Calculated properties

With GLLB-SC, we obtain for Y3Au3Sb4 (space group I-43d, No. 220) a computed difference between the direct and fundamental band gaps (GLLB-SC) of 0.14 eV.

With r2SCAN+rVV10, we obtain for RbMn2AlO6 (space group R-3, No. 148) a rigidity modulus of 39 GPa and a tensile modulus of 100 GPa.

With r2SCAN meta-GGA, we obtain for Ca3Co4Ga4 (space group I-43m, No. 217) a formation energy from the elements of -0.3 eV/atom.

In the lab, TiB2 (P6/mmm) shows a formation enthalpy of -292.9 kJ/mol (298 K). Calculations on TiB2 (titanium diboride) (space group I41/amd, No. 141) with r2SCAN meta-GGA yield a formation energy from the elements of -1.1 eV/atom.